| crystal | symmetry | method | formation energy referenced to the Pm phases of CsK<sub>3</sub>Au<sub>2</sub>Bi<sub>2</sub> and CsRb<sub>3</sub>Au<sub>2</sub>Bi<sub>2</sub> [meV per atom] |
|---|---|---|---|
| CsRbK2Au2Bi2 | Pm | mBEEF | 5.910 |